| Compound | System | Functional | Remark | Minimum segregation energy over all sites, relative to a substitutional site in bulk Ru (negative if bound) [eV] |
|---|---|---|---|---|
| Ag at the (21-31) twin boundary in hcp Ru | one solute atom per 0.93 nm² | r2SCAN meta-GGA | this method missed its lab check | -0.95 |